## LiInTe2 (P3m1)
PET-OMat-S+D3(BJ) (machine-learned potential) results
bulk modulus K: 26 GPa